DFT results

crystal & symmetry & case & theory & remark & result \\
\hline
Bi2 Ca1 Hg2 Na2 & R$\bar{3}$m, rhombohedral & - & vdW-DF-C09 & without LO-TO splitting & maximum zone-center phonon frequency (no LO-TO splitting) 179 1/cm \\
Al5 Co2 Mn1 & I4/mmm, tetragonal & - & PET-OMat-S (machine-learned potential) & - & average volume per atom 13 A^3/atom \\
C$_{7}$H$_{8}$S & P2$_{1}$, monoclinic & +1.2% biaxial strain in the (010) plane & HSE06+D3(BJ) & - & electron effective mass 1.28 m_e \\
ordered CdMo$_{0.5}$W$_{0.5}$O$_{4}$ & I$\bar{4}$, tetragonal & - & DFT-HSE06 & - & calculated band gap 4.2 eV \\